First-principles data

1. α-cristobalite SiO2(101) with 4.9 single silanols per nm², reaction O-WF5* + SiH4 → O-WHF4* + SiH3F (ligand swap with a co-reactant; following O-H* + WF6 → O-WF5* + HF; the grafted W is bonded to one O of the surface), 1.63 nm² cell: r2SCAN+rVV10 bond distance of the new W-H bond in the product state 1.71 Å
2. amorphous Al2O3 surface of 7.2 OH/nm² carrying the O-WF5* product of the WF6 step O-H* + WF6 → O-WF5* + HF, reaction WF5* + H2 → WHF4* + HF, 1.11 nm² supercell: r2SCAN+rVV10 (remark: one patch of a glass that a learned potential made; the precursor's own reaction is doubtful; the slab has a lower form) product-state length of the newly formed W–H bond 1.69 Å